Simulation summary

At the DFT-PBEsol level, wurtzite AlN with B on 25% of the cation sites, with the dopants confined to every second basal plane (stress-free, Al36B12N48 cell) (remark: the same calculation in r2SCAN+rVV10 missed its lab check) shows an ε∞ perpendicular to c of 4.80 and an ion-clamped dielectric constant parallel to c of 4.92.